Computed values

crystal, space group, system, method, remark, result
gas-phase reaction TeMe → Te + Me, -, -, PBE0-D3(BJ), spin-orbit coupling is treated only roughly, bond dissociation energy at 298 K (as an enthalpy) 231.1 kJ/mol; reaction entropy at 298 K and 1 bar 115 J/(mol K)
"orthorhombic antipolar HfO2 (space group No. 61, Pbca) containing titanium on 6.25% of its cation sites", -, "coherent with the (111) plane of the polar phase at +2% biaxial strain, in its own most stable orientation, one SQS supercell (Hf30Ti2O64)", r²SCAN, not checked against measurements, total energy relative to the ferroelectric orthorhombic (Pca2_1) film 9.5 meV per formula unit
gaseous Ru(cymene)(chd), -, "10 Pa in 100 Pa of N2, chd: 1,3-cyclohexadiene, cymene: p-cymene", unimolecular rate theory on ωB97M(2)//PBE0-D3(BJ), the same calculation in ωB97M-V missed its lab check on main-group rates; faster routes may be missing, "lg(k_upper / s⁻¹) at 100 °C, one-step unimolecular decomposition, sum over channels -27.7; lg(k_upper / s⁻¹) at 200 °C, one-step unimolecular decomposition, sum over channels -17.7; lg(k_upper / s⁻¹) at 300 °C, one-step unimolecular decomposition, sum over channels -11.2; lg(k_upper / s⁻¹) at 400 °C, one-step unimolecular decomposition, sum over channels -6.6; temperature giving an upper bound of 0.01 s⁻¹ on the total first-order rate constant for one-step unimolecular decomposition 545 °C"
c-indium sesquioxide, -, "In-site vacancy (V_In), In site with O coordination number 6 and average bond distance 2.19 Å, supercell moment 1 μB for charge 0, 0 μB for charge -1", HSE, one charge is never the lowest (negative U); a lower electronic state was found; such values missed their lab check, "Franck–Condon relaxation energy in charge state 0 after a vertical transition from charge state -1 1.41 eV; Huang-Rhys parameter for charge state 0, from the relaxed geometry of charge state -1 41; effective phonon energy ħΩ in charge state 0, along the 0/-1 configuration coordinate 31 meV; Franck–Condon relaxation energy in charge state -1 after a vertical transition from charge state 0 1.46 eV; Huang-Rhys parameter for charge state -1, from the relaxed geometry of charge state 0 45; effective phonon energy ħΩ in charge state -1, along the 0/-1 configuration coordinate 30 meV"
cubic indium monoarsenide, F-43m, Ti on the In site (Ti_In), HSE, "spin-orbit coupling matters here, and is left out; less sure for a partly filled d or f shell; this method missed its lab check", (1+/0) CTL above the VBM 0.29 eV; (1+/0) CTL below the CBM 0.13 eV
Ga dangling bond with two As and one O back-bond near the Al2O3/Ga-terminated GaAs(001) interface, -, "0.5 Å into the GaAs from interface 2, the lower cation-terminated (001) face of GaAs against Al2O3, total charge 0, reaction: Ga• + H2O → Ga-OH + H", LC-ωPBE + transition-state theory with a kT/h prefactor, "one path at one site in one model; the released atom ends up bonded, not free; the products have a lower arrangement; not checked against measurements", "log10 kr (s⁻¹, ZPE-corrected, T = 125 °C) 2.6; log10 kr (s⁻¹, ZPE-corrected, T = 400 °C) 7.1"
pseudomorphic Co on graphene, -, 2 ML, r2SCAN+rVV10, -, "WF 5.13 eV; min. distance, first deposited layer to substrate carbon atoms 2.19 Å; q_Bader per atom (first layer) 0.13 e; absolute value of the Hirshfeld-projected spin moment per atom, top layer 1.85 μB; d-band centre of the outermost atomic layer, referenced to the Fermi energy -1.96 eV"
InFI⁺ → InF⁺ + I (gas phase), -, -, ωB97M-V//ωB97X-D3(BJ), not checked against measurements, E_diss at 0 K 2.64 eV